{"compound": "GeP", "space_group": "R-3m", "system": "on the lattice of SiP", "method": "r2SCAN+D3(BJ)", "mean nearest-neighbour (NN) spacing [angstrom]": 2.298, "mean Ge-site bond distance (CN = 4) [angstrom]": 2.331}
{"compound": "PtIrMo₆", "space_group": "Pm-3", "method": "r2SCAN", "DOS within ~0.4 eV of EF [states/eV per atom]": 1.066, "modulus of rigidity (Hill average) [GPa]": 95.76, "aggregate Young's modulus Y (VRH) [GPa]": 258.9, "maximum zone-centre vibrational frequency of the computational cell [1/cm]": 254.7, "enthalpy of mixing ΔH_mix from the Pm-3n end members Mo₃Ir and Mo₃Pt [meV atom⁻¹]": 9.598, "Poisson's ratio from the Hill-averaged bulk and shear moduli": 0.352}